Relaxed structures from a DFT study of Mg at the Σ13 (31-40)[0001] symmetric tilt grain boundary in hcp Ru

They can include metastable forms and reference structures, such as a clean host or a free molecule. Learned potentials proposed many of the starting structures, and made any amorphous part.

A periodic cell (1 Mg and 143 Ru atoms), relaxed in r2SCAN with the first 24 atoms held:
144
Lattice="8.5247 0 0 4.2623 9.7498 0 0 0 23.9904" pbc="T T T"
Ru 3.197 2.252 0.565
Ru 7.459 2.252 0.565
Ru 5.328 8.077 0.669
Ru 9.591 8.077 0.669
Ru 7.459 9.561 0.87
Ru 11.722 9.561 0.87
Ru 5.328 5.434 0.982
Ru 9.591 5.434 0.982
Ru 3.197 6.902 1.822
Ru 7.459 6.902 1.822
Ru 5.328 2.799 1.96
Ru 9.591 2.799 1.96
Ru 5.328 7.674 22.031
Ru 9.591 7.674 22.031
Ru 3.197 2.027 22.169
Ru 7.459 2.027 22.169
Ru 1.066 0.559 23.008
Ru 5.328 0.559 23.008
Ru 3.197 4.686 23.12
Ru 7.459 4.686 23.12
Ru 5.328 3.202 23.321
Ru 9.591 3.202 23.321
Ru 3.197 7.127 23.426
Ru 7.459 7.127 23.426
Ru 3.198 4.314 2.215
Ru 7.458 4.314 2.215
Ru 1.066 0.192 2.481
Ru 5.328 0.193 2.482
Ru 3.198 1.637 3.045
Ru 7.459 1.637 3.045
Ru 5.328 7.288 3.236
Ru 9.591 7.288 3.231
Ru 7.46 8.794 3.575
Ru 11.722 8.794 3.574
Ru 5.329 4.682 3.744
Ru 9.591 4.683 3.738
Ru 3.196 6.152 4.32
Ru 7.461 6.153 4.32
Ru 1.066 2.054 4.535
Ru 5.329 2.052 4.53
Ru 3.195 3.554 4.862
Ru 7.462 3.554 4.862
Ru 5.329 9.197 5.075
Ru 9.592 9.184 5.083
Ru 3.197 0.922 5.627
Ru 7.46 0.923 5.626
Ru 5.329 6.558 5.817
Ru 9.591 6.563 5.825
Ru 7.456 8.066 6.174
Ru 11.727 8.066 6.175
Ru 5.329 3.95 6.377
Ru 9.591 3.969 6.388
Ru 3.201 5.43 6.91
Ru 7.456 5.43 6.91
Ru 1.067 1.301 7.142
Ru 5.329 1.306 7.144
Ru 3.198 2.812 7.464
Ru 7.46 2.812 7.464
Ru 9.592 8.476 7.643
Ru 5.329 8.478 7.676
Ru 3.207 0.176 8.282
Ru 7.45 0.176 8.284
Ru 5.329 5.807 8.402
Ru 9.592 5.776 8.384
Ru 3.243 7.302 8.758
Ru 7.416 7.302 8.758
Ru 5.329 3.216 8.96
Ru 9.591 3.221 8.954
Ru 3.204 4.693 9.498
Ru 7.454 4.694 9.498
Ru 1.068 0.601 9.788
Ru 5.33 0.642 9.789
Ru 3.189 2.088 10.047
Ru 7.471 2.089 10.047
Mg 9.591 7.843 10.138
Ru 5.329 7.721 10.174
Ru 5.33 5.091 11.147
Ru 9.592 5.12 11.076
Ru 7.367 9.241 11.094
Ru 11.815 9.242 11.088
Ru 3.242 6.55 11.31
Ru 7.417 6.55 11.31
Ru 5.33 2.65 11.449
Ru 9.593 2.678 11.444
Ru 5.33 7.533 12.561
Ru 9.593 7.489 12.558
Ru 3.198 1.703 12.675
Ru 7.462 1.703 12.675
Ru 5.33 0.184 12.84
Ru 1.067 0.253 12.87
Ru 3.204 4.324 12.975
Ru 7.453 4.324 12.975
Ru 5.329 2.852 13.829
Ru 9.592 2.866 13.832
Ru 3.209 6.955 13.944
Ru 7.45 6.954 13.943
Ru 5.329 5.45 14.205
Ru 9.591 5.455 14.202
Ru 7.46 9.559 14.457
Ru 11.723 9.559 14.458
Ru 5.329 8.112 15.037
Ru 9.591 8.093 15.021
Ru 3.198 2.462 15.24
Ru 7.46 2.462 15.24
Ru 5.329 0.948 15.568
Ru 1.067 0.957 15.57
Ru 3.197 5.069 15.734
Ru 7.46 5.069 15.734
Ru 5.329 3.599 16.318
Ru 9.591 3.599 16.324
Ru 7.46 7.7 16.523
Ru 11.723 7.7 16.523
Ru 5.329 6.199 16.854
Ru 9.591 6.2 16.856
Ru 3.198 0.558 17.068
Ru 7.458 0.559 17.068
Ru 5.329 8.829 17.617
Ru 9.591 8.826 17.61
Ru 3.199 3.193 17.817
Ru 7.459 3.192 17.817
Ru 1.066 1.686 18.173
Ru 5.329 1.684 18.17
Ru 3.198 5.803 18.366
Ru 7.46 5.803 18.366
Ru 5.329 4.319 18.917
Ru 9.592 4.319 18.915
Ru 7.462 8.431 19.126
Ru 11.721 8.431 19.126
Ru 5.328 6.931 19.457
Ru 9.591 6.929 19.457
Ru 3.198 1.279 19.667
Ru 7.46 1.279 19.668
Ru 5.329 9.559 20.247
Ru 9.591 9.561 20.249
Ru 3.198 3.921 20.415
Ru 7.461 3.921 20.415
Ru 1.066 2.414 20.755
Ru 5.328 2.415 20.754
Ru 3.197 6.516 20.949
Ru 7.46 6.515 20.948
Ru 5.328 5.069 21.51
Ru 9.591 5.07 21.51
Ru 7.46 9.188 21.776
Ru 11.722 9.188 21.776

A slab (1 Mg and 143 Ru atoms, net moment 3.6 μB), relaxed in r2SCAN with the first 24 atoms held:
144
Lattice="8.5247 0 0 4.2623 9.7498 0 0 0 35.93" pbc="T T F"
Ru 5.33 7.684 16.009
Ru 9.592 7.684 16.009
Ru 3.198 2.045 16.14
Ru 7.461 2.045 16.14
Ru 1.067 0.569 16.972
Ru 5.33 0.569 16.972
Ru 3.198 4.705 17.089
Ru 7.461 4.705 17.089
Ru 5.33 3.214 17.297
Ru 9.592 3.214 17.297
Ru 3.198 7.139 17.406
Ru 7.461 7.139 17.406
Ru 3.198 2.265 18.526
Ru 7.461 2.265 18.526
Ru 5.33 8.091 18.634
Ru 9.592 8.091 18.634
Ru 7.461 9.581 18.842
Ru 11.723 9.581 18.842
Ru 5.33 5.447 18.957
Ru 9.592 5.447 18.957
Ru 3.198 6.922 19.791
Ru 7.461 6.922 19.791
Ru 5.33 2.812 19.922
Ru 9.592 2.812 19.922
Ru 5.329 7.522 6.499
Ru 9.591 7.522 6.499
Ru 3.197 1.688 6.7
Ru 7.46 1.688 6.7
Ru 1.067 0.05 7.06
Ru 5.329 0.05 7.06
Ru 3.198 4.258 7.247
Ru 7.46 4.258 7.247
Ru 5.329 2.834 7.649
Ru 9.591 2.834 7.649
Ru 3.196 6.952 7.862
Ru 7.459 6.952 7.862
Ru 5.33 5.444 8.273
Ru 9.592 5.444 8.272
Ru 7.46 9.542 8.494
Ru 11.722 9.542 8.494
Ru 5.328 8.072 8.981
Ru 9.591 8.072 8.981
Ru 3.198 2.461 9.142
Ru 7.46 2.461 9.142
Ru 1.067 0.968 9.569
Ru 5.329 0.968 9.569
Ru 3.198 5.078 9.764
Ru 7.461 5.078 9.764
Ru 5.329 3.585 10.224
Ru 9.591 3.585 10.224
Ru 7.46 7.688 10.482
Ru 11.723 7.688 10.482
Ru 5.329 6.185 10.864
Ru 9.592 6.185 10.864
Ru 3.198 0.562 11.078
Ru 7.46 0.562 11.078
Ru 5.329 8.826 11.578
Ru 9.591 8.826 11.578
Ru 3.198 3.193 11.772
Ru 7.46 3.193 11.772
Ru 1.067 1.683 12.152
Ru 5.329 1.683 12.152
Ru 3.198 5.81 12.367
Ru 7.46 5.81 12.367
Ru 5.329 4.322 12.872
Ru 9.591 4.322 12.872
Ru 7.46 8.44 13.09
Ru 11.722 8.44 13.09
Ru 5.329 6.936 13.441
Ru 9.592 6.936 13.441
Ru 3.198 1.293 13.648
Ru 7.46 1.293 13.648
Ru 5.329 9.572 14.221
Ru 9.592 9.572 14.221
Ru 3.198 3.932 14.377
Ru 7.46 3.932 14.377
Ru 1.067 2.424 14.729
Ru 5.33 2.424 14.73
Ru 3.198 6.528 14.931
Ru 7.46 6.527 14.931
Ru 5.329 5.077 15.479
Ru 9.592 5.077 15.479
Ru 7.461 9.199 15.752
Ru 11.723 9.199 15.752
Ru 3.197 4.326 20.183
Ru 7.462 4.326 20.183
Ru 1.067 0.205 20.452
Ru 5.329 0.205 20.453
Ru 3.198 1.655 21
Ru 7.46 1.655 21
Ru 5.329 7.301 21.202
Ru 9.592 7.298 21.202
Ru 7.461 8.808 21.553
Ru 11.721 8.808 21.553
Ru 5.329 4.697 21.707
Ru 9.591 4.696 21.715
Ru 3.197 6.167 22.282
Ru 7.461 6.167 22.282
Ru 1.067 2.063 22.489
Ru 5.329 2.062 22.491
Ru 3.195 3.568 22.842
Ru 7.463 3.568 22.842
Ru 5.329 9.197 23.053
Ru 9.591 9.196 23.061
Ru 3.195 0.936 23.561
Ru 7.463 0.936 23.562
Ru 5.329 6.563 23.777
Ru 9.592 6.557 23.776
Ru 7.457 8.067 24.155
Ru 11.725 8.067 24.155
Ru 9.591 3.938 24.386
Ru 5.329 3.951 24.359
Ru 3.199 5.436 24.854
Ru 7.459 5.436 24.853
Ru 1.067 1.315 25.081
Ru 5.329 1.314 25.061
Ru 3.196 2.817 25.461
Ru 7.463 2.818 25.46
Ru 5.328 8.467 25.703
Ru 9.591 8.457 25.693
Ru 3.206 0.202 26.154
Ru 7.452 0.203 26.155
Ru 5.329 5.84 26.362
Ru 9.591 5.833 26.376
Ru 7.459 7.326 26.787
Ru 11.723 7.325 26.787
Ru 5.329 3.219 26.942
Ru 9.59 3.217 26.972
Ru 3.198 4.678 27.425
Ru 7.458 4.678 27.425
Ru 1.066 0.555 27.646
Ru 5.329 0.538 27.658
Ru 3.259 2.06 28.045
Ru 7.395 2.061 28.046
Ru 5.328 7.72 28.27
Ru 9.591 7.687 28.288
Ru 7.464 9.151 28.663
Ru 11.718 9.151 28.664
Ru 5.329 4.931 28.891
Ru 9.591 5.06 28.881
Ru 3.235 6.581 29.243
Ru 7.422 6.581 29.243
Ru 5.327 2.627 29.433
Mg 1.065 2.35 29.685

A slab (1 Mg and 144 Ru atoms, net moment 2.6 μB), relaxed in r2SCAN with the first 24 atoms held:
145
Lattice="8.5247 0 0 4.2623 9.7498 0 0 0 35.93" pbc="T T F"
Ru 5.33 7.684 16.009
Ru 9.592 7.684 16.009
Ru 3.198 2.045 16.14
Ru 7.461 2.045 16.14
Ru 1.067 0.569 16.972
Ru 5.33 0.569 16.972
Ru 3.198 4.705 17.089
Ru 7.461 4.705 17.089
Ru 5.33 3.214 17.297
Ru 9.592 3.214 17.297
Ru 3.198 7.139 17.406
Ru 7.461 7.139 17.406
Ru 3.198 2.265 18.526
Ru 7.461 2.265 18.526
Ru 5.33 8.091 18.634
Ru 9.592 8.091 18.634
Ru 7.461 9.581 18.842
Ru 11.723 9.581 18.842
Ru 5.33 5.447 18.957
Ru 9.592 5.447 18.957
Ru 3.198 6.922 19.791
Ru 7.461 6.922 19.791
Ru 5.33 2.812 19.922
Ru 9.592 2.812 19.922
Mg 11.721 8.849 5.604
Ru 5.42 7.495 6.49
Ru 9.497 7.496 6.49
Ru 3.197 1.69 6.696
Ru 7.461 1.714 6.687
Ru 1.107 0.064 7.035
Ru 5.289 0.065 7.036
Ru 3.198 4.253 7.245
Ru 7.46 4.261 7.253
Ru 5.333 2.836 7.647
Ru 9.586 2.837 7.648
Ru 3.197 6.954 7.833
Ru 7.458 6.931 7.894
Ru 5.32 5.45 8.269
Ru 9.601 5.45 8.27
Ru 7.459 9.546 8.531
Ru 11.722 9.564 8.49
Ru 5.314 8.073 8.973
Ru 9.604 8.073 8.973
Ru 3.198 2.455 9.137
Ru 7.46 2.463 9.152
Ru 1.065 0.969 9.571
Ru 5.33 0.968 9.571
Ru 3.198 5.076 9.762
Ru 7.46 5.074 9.775
Ru 5.327 3.581 10.228
Ru 9.593 3.581 10.228
Ru 7.46 7.688 10.483
Ru 11.723 7.689 10.47
Ru 5.327 6.188 10.862
Ru 9.594 6.189 10.862
Ru 3.198 0.563 11.081
Ru 7.46 0.563 11.071
Ru 5.328 8.825 11.57
Ru 9.592 8.825 11.57
Ru 3.198 3.194 11.774
Ru 7.46 3.192 11.775
Ru 1.067 1.684 12.155
Ru 5.33 1.684 12.155
Ru 3.198 5.812 12.366
Ru 7.46 5.809 12.367
Ru 5.328 4.324 12.873
Ru 9.591 4.324 12.873
Ru 7.46 8.442 13.09
Ru 11.722 8.441 13.089
Ru 5.33 6.937 13.441
Ru 9.591 6.936 13.441
Ru 7.46 1.291 13.649
Ru 3.198 1.294 13.651
Ru 5.329 9.572 14.224
Ru 9.591 9.572 14.223
Ru 3.198 3.932 14.375
Ru 7.46 3.932 14.375
Ru 1.067 2.425 14.727
Ru 5.33 2.425 14.727
Ru 3.198 6.528 14.929
Ru 7.46 6.528 14.931
Ru 5.329 5.077 15.479
Ru 9.592 5.077 15.478
Ru 7.46 9.199 15.752
Ru 11.723 9.199 15.75
Ru 3.198 4.327 20.178
Ru 7.46 4.327 20.178
Ru 1.067 0.204 20.452
Ru 5.329 0.204 20.452
Ru 3.198 1.655 21.001
Ru 7.46 1.655 21.001
Ru 5.33 7.302 21.201
Ru 9.592 7.302 21.202
Ru 7.46 8.809 21.554
Ru 11.722 8.809 21.554
Ru 5.329 4.699 21.71
Ru 9.591 4.699 21.71
Ru 3.198 6.17 22.283
Ru 7.46 6.171 22.283
Ru 1.067 2.063 22.49
Ru 5.329 2.063 22.49
Ru 3.198 3.568 22.841
Ru 7.46 3.568 22.841
Ru 5.329 9.2 23.059
Ru 9.591 9.2 23.059
Ru 3.198 0.937 23.564
Ru 7.46 0.937 23.564
Ru 5.329 6.56 23.779
Ru 9.592 6.56 23.779
Ru 7.46 8.07 24.159
Ru 11.722 8.07 24.159
Ru 5.329 3.954 24.353
Ru 9.591 3.954 24.353
Ru 3.198 5.44 24.853
Ru 7.46 5.44 24.853
Ru 1.067 1.313 25.067
Ru 5.329 1.313 25.067
Ru 3.198 2.816 25.449
Ru 7.46 2.816 25.449
Ru 5.329 8.462 25.707
Ru 9.591 8.462 25.707
Ru 3.198 0.206 26.168
Ru 7.461 0.206 26.167
Ru 5.329 5.846 26.362
Ru 9.591 5.846 26.362
Ru 7.46 7.339 26.789
Ru 11.723 7.339 26.789
Ru 5.329 3.2 26.95
Ru 9.591 3.2 26.95
Ru 3.197 4.67 27.437
Ru 7.46 4.67 27.437
Ru 1.067 0.572 27.658
Ru 5.329 0.572 27.658
Ru 3.196 2.08 28.069
Ru 7.459 2.08 28.069
Ru 5.329 7.712 28.282
Ru 9.591 7.712 28.282
Ru 7.46 9.135 28.684
Ru 11.722 9.135 28.684
Ru 5.329 4.928 28.871
Ru 9.591 4.928 28.871
Ru 3.197 6.566 29.231
Ru 7.46 6.566 29.231
Ru 5.327 2.65 29.431
Ru 9.591 2.65 29.431

A slab (1 Mg and 143 Ru atoms, net moment 0.4 μB), relaxed in r2SCAN with the first 24 atoms held:
144
Lattice="8.5247 0 0 4.2623 9.7498 0 0 0 35.93" pbc="T T F"
Ru 5.33 7.684 16.009
Ru 9.592 7.684 16.009
Ru 3.198 2.045 16.14
Ru 7.461 2.045 16.14
Ru 1.067 0.569 16.972
Ru 5.33 0.569 16.972
Ru 3.198 4.705 17.089
Ru 7.461 4.705 17.089
Ru 5.33 3.214 17.297
Ru 9.592 3.214 17.297
Ru 3.198 7.139 17.406
Ru 7.461 7.139 17.406
Ru 3.198 2.265 18.526
Ru 7.461 2.265 18.526
Ru 5.33 8.091 18.634
Ru 9.592 8.091 18.634
Ru 7.461 9.581 18.842
Ru 11.723 9.581 18.842
Ru 5.33 5.447 18.957
Ru 9.592 5.447 18.957
Ru 3.198 6.922 19.791
Ru 7.461 6.922 19.791
Ru 5.33 2.812 19.922
Ru 9.592 2.812 19.922
Ru 5.328 7.522 6.499
Ru 9.591 7.522 6.499
Ru 3.197 1.688 6.7
Ru 7.46 1.688 6.7
Ru 1.067 0.051 7.06
Ru 5.329 0.051 7.06
Ru 3.198 4.258 7.247
Ru 7.46 4.258 7.247
Ru 5.329 2.834 7.649
Ru 9.591 2.834 7.649
Ru 3.196 6.953 7.862
Ru 7.459 6.953 7.862
Ru 5.329 5.445 8.273
Ru 9.592 5.445 8.273
Ru 7.46 9.543 8.494
Ru 11.722 9.543 8.494
Ru 5.329 8.072 8.981
Ru 9.591 8.072 8.981
Ru 3.198 2.462 9.142
Ru 7.46 2.462 9.142
Ru 1.067 0.969 9.569
Ru 5.329 0.969 9.569
Ru 3.198 5.079 9.763
Ru 7.461 5.079 9.764
Ru 5.329 3.585 10.224
Ru 9.591 3.585 10.224
Ru 7.46 7.689 10.482
Ru 11.723 7.689 10.482
Ru 5.329 6.185 10.864
Ru 9.592 6.186 10.864
Ru 3.198 0.563 11.078
Ru 7.46 0.563 11.078
Ru 5.329 8.827 11.578
Ru 9.591 8.827 11.578
Ru 3.198 3.193 11.772
Ru 7.46 3.193 11.772
Ru 1.067 1.683 12.152
Ru 5.329 1.683 12.152
Ru 3.198 5.81 12.367
Ru 7.46 5.81 12.367
Ru 5.328 4.322 12.873
Ru 9.591 4.322 12.872
Ru 7.46 8.441 13.09
Ru 11.722 8.441 13.09
Ru 5.329 6.936 13.441
Ru 9.592 6.936 13.441
Ru 3.198 1.294 13.648
Ru 7.46 1.294 13.648
Ru 5.329 9.572 14.222
Ru 9.592 9.572 14.222
Ru 3.198 3.932 14.377
Ru 7.46 3.932 14.377
Ru 1.067 2.425 14.729
Ru 5.33 2.425 14.73
Ru 3.198 6.528 14.93
Ru 7.46 6.528 14.93
Ru 5.329 5.077 15.479
Ru 9.592 5.077 15.479
Ru 7.46 9.199 15.753
Ru 11.723 9.199 15.753
Ru 3.198 4.327 20.181
Ru 7.46 4.326 20.177
Ru 1.067 0.203 20.455
Ru 5.33 0.203 20.455
Ru 3.198 1.657 21.002
Ru 7.46 1.655 21.002
Ru 5.329 7.302 21.202
Ru 9.593 7.302 21.202
Ru 7.46 8.809 21.555
Ru 11.722 8.807 21.558
Ru 5.329 4.699 21.71
Ru 9.592 4.699 21.71
Ru 3.198 6.172 22.282
Ru 7.46 6.171 22.28
Ru 1.066 2.065 22.49
Ru 5.33 2.065 22.489
Ru 3.198 3.566 22.839
Ru 7.46 3.569 22.839
Ru 5.326 9.198 23.059
Ru 9.593 9.198 23.059
Ru 3.198 0.94 23.562
Ru 7.46 0.935 23.558
Ru 5.332 6.559 23.777
Ru 9.59 6.559 23.778
Ru 7.46 8.072 24.162
Ru 11.723 8.069 24.186
Ru 5.329 3.954 24.354
Ru 9.591 3.954 24.354
Ru 7.46 5.441 24.848
Ru 3.198 5.442 24.864
Ru 1.066 1.312 25.063
Ru 5.33 1.312 25.063
Ru 7.46 2.814 25.443
Ru 3.198 2.821 25.462
Ru 5.328 8.459 25.717
Ru 9.592 8.459 25.717
Ru 3.198 0.204 26.166
Ru 7.46 0.209 26.175
Ru 5.329 5.854 26.363
Ru 9.591 5.854 26.364
Ru 7.46 7.344 26.792
Ru 11.722 7.323 26.765
Ru 9.602 3.188 26.95
Ru 5.317 3.188 26.95
Ru 3.198 4.676 27.416
Ru 7.459 4.662 27.392
Ru 1.077 0.585 27.652
Ru 5.319 0.585 27.653
Ru 3.197 2.075 28.084
Ru 7.46 2.068 28.068
Ru 5.332 7.684 28.285
Ru 9.588 7.684 28.285
Ru 7.461 9.148 28.681
Ru 11.722 9.162 28.663
Ru 5.433 4.933 28.85
Ru 9.487 4.934 28.85
Ru 7.459 6.584 29.245
Ru 5.331 2.654 29.433
Ru 9.588 2.653 29.432
Mg 3.198 6.458 29.578

A slab (1 Mg and 143 Ru atoms, net moment 3.3 μB), relaxed in r2SCAN with the first 24 atoms held:
144
Lattice="8.5247 0 0 4.2623 9.7498 0 0 0 35.93" pbc="T T F"
Ru 5.33 7.684 16.009
Ru 9.592 7.684 16.009
Ru 3.198 2.045 16.14
Ru 7.461 2.045 16.14
Ru 1.067 0.569 16.972
Ru 5.33 0.569 16.972
Ru 3.198 4.705 17.089
Ru 7.461 4.705 17.089
Ru 5.33 3.214 17.297
Ru 9.592 3.214 17.297
Ru 3.198 7.139 17.406
Ru 7.461 7.139 17.406
Ru 3.198 2.265 18.526
Ru 7.461 2.265 18.526
Ru 5.33 8.091 18.634
Ru 9.592 8.091 18.634
Ru 7.461 9.581 18.842
Ru 11.723 9.581 18.842
Ru 5.33 5.447 18.957
Ru 9.592 5.447 18.957
Ru 3.198 6.922 19.791
Ru 7.461 6.922 19.791
Ru 5.33 2.812 19.922
Ru 9.592 2.812 19.922
Ru 5.329 7.522 6.499
Ru 9.59 7.522 6.499
Ru 3.197 1.688 6.7
Ru 7.46 1.688 6.7
Ru 1.066 0.05 7.06
Ru 5.329 0.05 7.06
Ru 3.198 4.258 7.247
Ru 7.46 4.258 7.247
Ru 5.329 2.834 7.649
Ru 9.591 2.834 7.649
Ru 3.197 6.953 7.862
Ru 7.459 6.952 7.862
Ru 5.329 5.445 8.272
Ru 9.592 5.445 8.272
Ru 7.46 9.543 8.494
Ru 11.722 9.542 8.494
Ru 5.329 8.072 8.981
Ru 9.591 8.072 8.981
Ru 3.198 2.462 9.141
Ru 7.46 2.462 9.141
Ru 1.067 0.969 9.569
Ru 5.329 0.969 9.569
Ru 3.198 5.079 9.764
Ru 7.461 5.078 9.764
Ru 5.329 3.585 10.224
Ru 9.591 3.585 10.224
Ru 7.46 7.689 10.482
Ru 11.723 7.688 10.482
Ru 5.33 6.185 10.864
Ru 9.592 6.185 10.864
Ru 3.198 0.563 11.078
Ru 7.46 0.563 11.078
Ru 5.329 8.827 11.577
Ru 9.591 8.827 11.577
Ru 3.198 3.193 11.772
Ru 7.46 3.193 11.772
Ru 1.067 1.683 12.152
Ru 5.329 1.683 12.152
Ru 3.198 5.81 12.367
Ru 7.46 5.81 12.367
Ru 5.329 4.322 12.873
Ru 9.591 4.322 12.872
Ru 7.46 8.441 13.09
Ru 11.722 8.441 13.09
Ru 5.329 6.936 13.441
Ru 9.592 6.936 13.441
Ru 3.198 1.293 13.648
Ru 7.46 1.294 13.648
Ru 5.329 9.572 14.221
Ru 9.592 9.572 14.221
Ru 3.198 3.932 14.377
Ru 7.46 3.932 14.376
Ru 1.067 2.424 14.73
Ru 5.33 2.424 14.73
Ru 3.198 6.528 14.931
Ru 7.46 6.528 14.93
Ru 5.33 5.077 15.479
Ru 9.591 5.077 15.479
Ru 7.461 9.199 15.752
Ru 11.723 9.199 15.752
Ru 3.198 4.327 20.178
Ru 7.461 4.326 20.18
Ru 1.068 0.205 20.453
Ru 5.328 0.205 20.454
Ru 3.198 1.655 21
Ru 7.46 1.655 21.004
Ru 5.328 7.301 21.201
Ru 9.593 7.302 21.202
Ru 11.722 8.811 21.548
Ru 7.46 8.809 21.552
Ru 5.329 4.7 21.707
Ru 9.592 4.699 21.708
Ru 3.198 6.167 22.282
Ru 7.46 6.171 22.281
Ru 1.066 2.062 22.491
Ru 5.33 2.061 22.491
Ru 3.198 3.568 22.839
Ru 7.46 3.569 22.838
Ru 5.33 9.199 23.058
Ru 9.589 9.199 23.058
Ru 3.198 0.938 23.566
Ru 7.46 0.933 23.581
Ru 5.333 6.561 23.778
Ru 9.588 6.562 23.778
Ru 7.46 8.068 24.162
Ru 11.723 8.071 24.159
Ru 5.325 3.958 24.351
Ru 9.594 3.958 24.351
Ru 7.461 5.442 24.853
Ru 3.197 5.457 24.869
Ru 1.068 1.312 25.067
Ru 5.328 1.311 25.067
Ru 3.197 2.818 25.442
Ru 7.46 2.819 25.438
Ru 5.328 8.463 25.705
Ru 9.591 8.463 25.706
Ru 7.46 0.196 26.145
Ru 3.198 0.201 26.168
Ru 5.328 5.848 26.362
Ru 9.591 5.848 26.362
Ru 7.46 7.344 26.798
Ru 11.722 7.357 26.759
Ru 5.323 3.198 26.936
Ru 9.596 3.198 26.936
Ru 3.197 4.658 27.444
Ru 7.46 4.655 27.435
Ru 1.091 0.544 27.664
Ru 5.305 0.545 27.665
Ru 7.46 2.11 28.049
Ru 3.197 2.076 28.07
Ru 5.316 7.709 28.279
Ru 9.603 7.71 28.278
Ru 7.46 9.116 28.696
Ru 5.345 4.908 28.87
Ru 9.575 4.908 28.871
Ru 7.46 6.54 29.234
Ru 3.197 6.551 29.193
Mg 11.723 9.361 29.176
Ru 5.332 2.627 29.413
Ru 9.586 2.627 29.413
